{"compound": "Ru4Rh3Ni(11-20) slab", "space_group": "P-6m2", "system": "5.4 Å film", "method": "r2SCAN+rVV10", "magnetic moment [μB/atom]": 0.51}
{"compound": "CeRh2Sn2", "space_group": "P4/nmm", "method": "r²SCAN", "magnetic moment [μB/atom]": 0.19}